- amorphous InZnO_x (In/Zn = 1/5), Zn atom (bonded to 4 O at 1.88 to 2.12 Å), melt-quench model no. 3, without defects: HSE06 on r2SCAN geometries (remark: such values missed their lab check; a learned potential made the glass) quadrupole coupling C_Q of ⁶⁷Zn 39.7 MHz
- amorphous InZnO_x (In/Zn = 1/3), Zn atom (bonded to 4 O at 1.94 to 2.05 Å) (the lower in coupling of 2 such), melt-quench model no. 5, without defects: HSE06 on r2SCAN geometries (remark: such values missed their lab check; a learned potential made the glass) quadrupole coupling C_Q of ⁶⁷Zn 14.3 MHz
- amorphous In-Ga-Zn oxide (In:Ga:Zn = 2:3:1), Zn atom (bonded to 4 O; 2.24 Å from the defect) at an O vacancy (charge +2; the missing O was bonded to 1 In, 2 Ga and 1 Zn; nearest metals Zn at 2.2 Å, Ga at 2.3 Å, Ga at 2.3 Å, In at 2.5 Å and Ga at 3.3 Å): DFT-r2SCAN (remark: such values missed their lab check; a learned potential made the glass; includes a lasting rearrangement of the glass) quadrupole coupling C_Q of ⁶⁷Zn 25.0 MHz, field-gradient asymmetry η 0.39
- amorphous In-Zn oxide (In:Zn = 2:1), Zn atom (bonded to 4 O; 3.84 Å from the defect) at an O vacancy with one H 2.8 Å away (charge -1; as H on metal; the missing O was bonded to 3 In; the metals nearest to the vacant site are In at 1.4 Å, Zn at 2.0 Å, Zn at 2.4 Å, In at 2.5 Å and Zn at 3.2 Å): LAK on r2SCAN geometries (remark: such values missed their lab check; a learned potential made the glass; the structure isn't a minimum in HSE06; it may ionize in a larger cell; metals trap two of the electrons, and in HSE06 such forms are almost never as stable as charge +1) quadrupole coupling C_Q of ⁶⁷Zn 18.1 MHz
- a-In–Ga–Zn–O with cation ratio In:Ga:Zn = 2:1:3, Zn atom (bonded to 5 O at 1.98 to 2.20 Å), melt-quench model no. 4, without defects: DFT-r2SCAN (remark: such values missed their lab check; a learned potential made the glass) quadrupole coupling C_Q of ⁶⁷Zn -13.1 MHz, field-gradient asymmetry η 0.89
- amorphous GaZnO_x (Ga/Zn = 1/1), Zn atom (bonded to 4 O; 3.94 Å from the defect) at interstitial H (charge -1; as H on metal; nearest metals Zn at 1.6 Å, Zn at 2.0 Å, Zn at 3.2 Å, Ga at 3.2 Å and Zn at 3.5 Å): DFT-r2SCAN (remark: such values missed their lab check; a learned potential made the glass; usually not the lowest form at this charge) quadrupole coupling C_Q of ⁶⁷Zn 19.2 MHz, field-gradient asymmetry η 0.84
- amorphous InGaZnO4, Zn atom (bonded to 4 O; to 5 O without the defect; 2.50 Å from the defect) at an O vacancy with one H 4.2 Å away (charge -1; as H on metal; the missing O was bonded to 2 In, 1 Ga and 1 Zn; the metals nearest to the vacant site are In at 1.6 Å, In at 2.0 Å, Zn at 2.2 Å, Ga at 3.3 Å and Ga at 3.4 Å): LAK on r2SCAN geometries (remark: such values missed their lab check; a learned potential made the glass; metals trap two of the electrons, and in HSE06 such forms are almost never as stable as charge +1) quadrupole coupling C_Q of ⁶⁷Zn 36.3 MHz
- amorphous GaZnO_x (Ga/Zn = 1/5), Zn atom (bonded to 4 O at 1.97 to 2.09 Å), melt-quench model no. 4, without defects: DFT-r2SCAN (remark: such values missed their lab check; a learned potential made the glass; the sign means little, as η is near 1) quadrupole coupling C_Q of ⁶⁷Zn -17.4 MHz, field-gradient asymmetry η 0.92
- amorphous In-Ga-Zn oxide (In:Ga:Zn = 2:1:2), Zn atom (bonded to 4 O at 1.95 to 2.12 Å), defect-free, quenched sample 5: DFT-r2SCAN (remark: such values missed their lab check; a learned potential made the glass) quadrupole coupling C_Q of ⁶⁷Zn 19.5 MHz, field-gradient asymmetry η 0.48
- a-In–Ga–Zn–O with cation ratio In:Ga:Zn = 3:2:1, Zn atom (bonded to 4 O; to 5 O without the defect; 3.63 Å from the defect) at interstitial H (charge +1; as a hydroxyl; nearest metals Zn at 2.4 Å, In at 2.6 Å, Zn at 2.8 Å, Ga at 3.2 Å and Ga at 3.4 Å): DFT-r2SCAN (remark: such values missed their lab check; a learned potential made the glass; the sign means little, as η is near 1) quadrupole coupling C_Q of ⁶⁷Zn -16.1 MHz, field-gradient asymmetry η 0.91
- a-In–Ga–Zn–O with cation ratio In:Ga:Zn = 1:3:6, Zn atom (bonded to 4 O; 2.86 Å from the defect) at an O vacancy (charge +2; the missing O was bonded to 4 Zn; nearest metals Zn at 2.1 Å, Zn at 2.6 Å, Zn at 2.8 Å, Zn at 2.9 Å and Ga at 3.5 Å): DFT-r2SCAN (remark: such values missed their lab check; a learned potential made the glass) quadrupole coupling C_Q of ⁶⁷Zn 35.3 MHz, field-gradient asymmetry η 0.21
- a-In–Ga–Zn–O with cation ratio In:Ga:Zn = 1:1:4, Zn atom (with a share of the trapped electrons; neighbours O at 1.95, 2.00 and 2.15 Å; nearest metal In at 2.72 Å; 1.75 Å from the defect) at an O vacancy (charge 0; the missing O was bonded to 2 In and 2 Zn; nearest metals In at 1.5 Å, Zn at 1.8 Å, Zn at 2.2 Å, Ga at 3.0 Å and In at 3.1 Å): HSE06 on r2SCAN geometries (remark: such values missed their lab check; a learned potential made the glass) quadrupole coupling C_Q of ⁶⁷Zn 17.5 MHz, field-gradient asymmetry η 0.06
- amorphous InZnO_x (In/Zn = 1/2), Zn atom (bonded to 4 O at 1.94 to 2.01 Å), melt-quench model no. 6, without defects: DFT-r2SCAN (remark: such values missed their lab check; a learned potential made the glass; the sign means little, as η is near 1) quadrupole coupling C_Q of ⁶⁷Zn -10.9 MHz, field-gradient asymmetry η 0.91
- amorphous GaZnO_x (Ga/Zn = 1/2), Zn atom (bonded to 4 O; 3.29 Å from the defect) at an O vacancy holding one H (charge +1; as H on metal; the missing O was bonded to 3 Ga; nearest metals Ga at 1.8 Å, Ga at 1.9 Å, Ga at 2.5 Å, Zn at 3.4 Å and Zn at 3.6 Å): LAK on r2SCAN geometries (remark: such values missed their lab check; a learned potential made the glass; includes a lasting rearrangement of the glass) quadrupole coupling C_Q of ⁶⁷Zn -16.7 MHz
- amorphous In-Zn oxide (In:Zn = 1:1), Zn atom (with a share of the trapped electrons; neighbours O at 1.89, 2.02 and 2.09 Å; nearest metal In at 2.63 Å; 2.06 Å from the defect) at an O vacancy with one H 2.0 Å away (charge -1; as H on metal; the missing O was bonded to 1 In and 3 Zn; the metals nearest to the vacant site are In at 1.6 Å, Zn at 1.9 Å, Zn at 2.1 Å, Zn at 2.6 Å and Zn at 3.3 Å): LAK on r2SCAN geometries (remark: such values missed their lab check; a learned potential made the glass; it may ionize in a larger cell; metals trap two of the electrons, and in HSE06 such forms are almost never as stable as charge +1) quadrupole coupling C_Q of ⁶⁷Zn -22.9 MHz, field-gradient asymmetry η 0.29
- a-In–Ga–Zn–O with cation ratio In:Ga:Zn = 1:1:2, Zn atom (bonded to 3 O and 1 H; to 4 O without the defect; 1.92 Å from the defect) at an O vacancy holding one H (charge +1; as H on metal; the missing O was bonded to 2 Ga and 1 Zn; nearest metals Ga at 1.8 Å, Zn at 2.2 Å, Ga at 2.9 Å, Zn at 3.1 Å and Zn at 3.2 Å): DFT-r2SCAN (remark: such values missed their lab check; a learned potential made the glass; includes a lasting rearrangement of the glass; the sign means little, as η is near 1) quadrupole coupling C_Q of ⁶⁷Zn 27.3 MHz, field-gradient asymmetry η 0.94
- amorphous Ga-Zn oxide (Ga:Zn = 2:1), Zn atom (bonded to 5 O; to 6 O without the defect; 3.86 Å from the defect) at an O vacancy (charge +2; the missing O was bonded to 2 Ga and 2 Zn; nearest metals Ga at 2.1 Å, Ga at 2.3 Å, Zn at 2.4 Å, Zn at 2.7 Å and Ga at 3.6 Å): LAK on r2SCAN geometries (remark: such values missed their lab check; a learned potential made the glass) quadrupole coupling C_Q of ⁶⁷Zn 21.1 MHz
- amorphous In-Ga-Zn oxide (In:Ga:Zn = 5:1:3), Zn atom (bonded to 4 O; 2.80 Å from the defect) at an O vacancy holding one H (charge +1; as H on metal; the missing O was bonded to 2 In and 2 Zn; nearest metals In at 1.9 Å, Zn at 2.0 Å, Zn at 2.4 Å, In at 2.6 Å and Ga at 3.5 Å): LAK on r2SCAN geometries (remark: such values missed their lab check; a learned potential made the glass) quadrupole coupling C_Q of ⁶⁷Zn 25.3 MHz
- a-In–Ga–Zn–O with cation ratio In:Ga:Zn = 1:4:1, Zn atom (bonded to 5 O at 1.91 to 2.50 Å), melt-quench model no. 7, without defects: HSE06 on r2SCAN geometries (remark: such values missed their lab check; a learned potential made the glass) quadrupole coupling C_Q of ⁶⁷Zn -30.1 MHz
- a-In–Ga–Zn–O with cation ratio In:Ga:Zn = 1:3:2, Zn atom (bonded to 4 O; 3.36 Å from the defect) at interstitial H (charge -1; as H on metal; nearest metals Ga at 1.8 Å, In at 1.9 Å, Ga at 3.1 Å, Ga at 3.3 Å and Ga at 3.3 Å): DFT-r2SCAN (remark: such values missed their lab check; a learned potential made the glass; usually not the lowest form at this charge; includes a lasting rearrangement of the glass) quadrupole coupling C_Q of ⁶⁷Zn 32.6 MHz, field-gradient asymmetry η 0.59
- amorphous In-Ga-Zn oxide (In:Ga:Zn = 5:1:6), Zn atom (bonded to 5 O; 2.88 Å from the defect) at an O vacancy (charge +2; the missing O was bonded to 4 Zn; nearest metals Zn at 2.5 Å, Zn at 2.6 Å, Zn at 2.6 Å, Zn at 2.9 Å and Zn at 3.0 Å): HSE06 on r2SCAN geometries (remark: such values missed their lab check; a learned potential made the glass) quadrupole coupling C_Q of ⁶⁷Zn 24.1 MHz